First-principles data

crystal, system, method, remark, result
SiO2 on Si0.5Ge0.5(001) with the in-plane lattice parameter of the Si0.5Ge0.5 fixed to that of Si, "Si dangling bond (backed by two Si and one Ge, a model of the Pb1 centre) near the interface, 1.0 Å into the Si0.5Ge0.5 from interface 1, total charge 0, reaction: Si• + HF → Si-F + H", r2SCAN+rVV10, "one path at one site in one model; a route with other bond changes is lower; the released atom ends up bonded, not free; not checked against measurements", "energy barrier from the initial state to the transition state 1.73 eV; back-reaction barrier, E_b,rev 1.54 eV"
Hf(NH)Cl3* + H* -> Hf(NH)Cl2* + HCl* on Hf/N-terminated HfN (100), -, optB88-vdW//rev-vdW-DF2, "the same calculation in rev-vdW-DF2 missed its lab check; freeing the products takes more than this barrier; the path's real top is probably higher; only an estimate, as no saddle converged; a reactant or product has no intact minimum", reaction barrier referenced to the separately adsorbed reactants 3.25 eV
CCHCHCHCC(ads) → CCHCHCHC(ads) + C(ads) on Rh(100), -, r2SCAN+rVV10//rev-vdW-DF2, the same calculation in rev-vdW-DF2 missed its lab check, transition-state energy relative to the adsorbed reactant 1.14 eV
the reaction SiH2I2* → SiH2I* + I* on Ru/Si-terminated CsCl-type RuSi(110) precovered with 5.1 I per nm², 0.97 nm² cell, RPBE//rev-vdW-DF2, not checked against measurements, reaction energy at infinite separation of the adsorbed species -0.04 eV